In2SnBi2 (space group C2/m) was studied in r²SCAN+SOC, where its formation energy equals 0.1 eV atom⁻¹.

Within r²SCAN, Cs₂SCl₆ (space group Fm-3m) is found to have a formation energy of -1.2 eV atom⁻¹.

V₂Mg₃O₈ (space group R-3m) was studied in PBEsol, where its formation energy equals -2.6 eV atom⁻¹.

Within r²SCAN, ZnPt₂ScLa (space group I-4m2) is found to have a formation energy of -1.1 eV atom⁻¹.

Within RPA@r²SCAN, TaHf₃CN₃ (space group Immm) is found to have a formation energy of -1.5 eV atom⁻¹.

In experiments on PtS (P42/mmc), the formation enthalpy is -20.18 kcal/mol (298 K). Within PBEsol, PtS (space group R3m) is found to have a formation energy of -0.2 eV atom⁻¹.

Al₇P₄Sb₃ (space group R3) was studied in BEEF-vdW, where its formation energy equals -0.4 eV atom⁻¹.

Within HSE06, TiMoSi3C5 (space group P3m1) is found to have a formation energy of 0.0 eV atom⁻¹.

Cs2GeClBr5 (space group I4mm) was studied in PET-OMAD-S+D3(BJ) (machine-learned potential), where its formation energy equals -1.5 eV atom⁻¹.

AlNbZrC (space group P-3m1) was studied in BEEF-vdW, where its formation energy equals -0.6 eV atom⁻¹.

In₂TiSc₅N₂ (space group I4/mmm) was studied in optPBE-vdW, where its formation energy equals -1.1 eV atom⁻¹.

Within HSE06, VNbSe₅ (space group C2) is found to have a formation energy of -0.5 eV atom⁻¹.

Ag2Al2Se3Te (space group C2) was studied in r²SCAN+D3(BJ) (remark: doubtful: it includes the strain energy of another functional's geometry), where its formation energy equals -0.6 eV atom⁻¹.

KBiS2 (space group P-3m1) was studied in PET-OMAD-S+D3(BJ) (machine-learned potential), where its formation energy equals -0.9 eV atom⁻¹.

Within r²SCAN+D3(BJ), WMoV₂O₁₀ (space group P-4) (remark: not the ground state) is found to have a formation energy of -2.4 eV atom⁻¹.

CuPt-type Ga₂AsSb was studied in r²SCAN, where its formation energy equals -0.3 eV atom⁻¹.

IrZrLiSi (space group F-43m) was studied in PBEsol, where its formation energy equals -0.8 eV atom⁻¹.

RhLa₂ (space group Fm-3m) was studied in optPBE-vdW, where its formation energy equals -0.5 eV atom⁻¹.

Within MACE-MPA-0+D3(BJ) (machine-learned potential), CaCsCl₃ (space group P4/mbm) (remark: doubtful) is found to have a formation energy of -2.5 eV atom⁻¹.

CdGa2Se4 (space group P-42m) was studied in HSE06, where its formation energy equals -0.7 eV atom⁻¹.

AlIrY (space group P-62m) was studied in WC, where its formation energy equals -0.9 eV atom⁻¹.

AlGaIn₃N₅ (space group R3m) was studied in PBEsol, where its formation energy equals -0.3 eV atom⁻¹.

Within LDA, Lu₄Si₃GeO₁₄ (space group Pm) (remark: doubtful: it includes the strain energy of another functional's geometry) is found to have a formation energy of -3.3 eV atom⁻¹.

BaSrO4 (space group Cmmm) was studied in LDA, where its formation energy equals -2.2 eV atom⁻¹.